Calculated properties

compound & system & theory & remark & log10 of the rate constant of the reaction from the adsorbed state in s⁻¹ (250 °C) \\
\hline
amorphous SiO2 with 4.1 OH per nm² & reaction Ru(tmm)(CO)3 → Ru(tmm)(CO)2* + CO (Ru(tmm)(CO)3 = tricarbonyl(trimethylenemethane)ruthenium) at a full inhibitor layer of trimethoxy(propyl)silane (bound by Si(nPr)(OMe)3 + H* → SiC5H13O2* + CH4O; 2.8 per nm²), 1.45 nm² cell, gas at 10 Pa & transition-state theory on optB88-vdW//r2SCAN+rVV10 & not checked against measurements; a structure isn't fully relaxed; from a constrained structure, not a true saddle; one patch of a glass that a learned potential made; the slab has a lower form; with estimated vibrations & -50.1 \\
bare W(110) & reaction [C5H7O2]* + Ta(NMe2)5 → NMe2* + [C5H7O2]Ta(NMe2)4* (Ta(NMe2)5 = pentakis(dimethylamido)tantalum) at a full inhibitor layer of acetylacetone (enol) (bound by Hacac → C5H7O2* + ½ H2; 2.7 per nm²), 1.48 nm² cell, gas at 10 Pa & transition-state theory on rev-vdW-DF2//r2SCAN+rVV10 & not checked against measurements; from a constrained structure, not a true saddle; with estimated vibrations & -42.9 \\